Simulation summary

At the DFT (r2SCAN) level, Mg5B4 in Immm, No. 71 shows a magnetization M of 0.00 μB per atom.
According to r²SCAN+U, CuF in Cmcm, No. 63 has a theoretical density of 5.64 g/cm3.
According to DFT (r2SCAN), NaYGe in P63/mmc has a magnetization M of 0.00 μB per atom.
According to hybrid DFT (HSE06), ZnHf2O5 in Cmcm, No. 63 has a computed smallest valence-to-conduction band separation at the same k-point of 5.76 eV and a bandgap calculated with spin–orbit coupling (SOC) of 5.73 eV.
According to hybrid DFT (HSE06), NaCaOsReO6 in P21, No. 4 has a ΔHf of -1.73 eV/atom.
At the DFT (r2SCAN) level, a (105)-oriented surface of Mn3Ga2 in I4/mmm, No. 139 shows a surface energy σ of 1.20 J m⁻².
At the DFT (r2SCAN) level, a (112)-oriented surface of HfCrP in Pnma, No. 62 shows a surface energy σ of 1.87 J m⁻².
According to DFT (r2SCAN), AgZn3O4 in P42/mmc has a maximum on-site magnetic moment of 0.38 μB, a magnetisation μ0M of 0.00 T and an E(lowest non-FM order) − E(FM) of -23 meV per magnetic atom.
According to DFT (r2SCAN), AuGe2BO6 in P-1, No. 2 has a ΔHf of -1.68 eV/atom.
At the r²SCAN+rVV10 level, PdAuIn2 in Cmcm shows a V/N of 18.9 Å³ per atom.
According to DFT (r2SCAN), Hf2Mn3SiH3 in R3m, No. 160 has a computed energy band gap of 0.00 eV.
According to DFT (r2SCAN), Cu2AuGe in Pmma, No. 51 has a ΔHf of -0.01 eV/atom.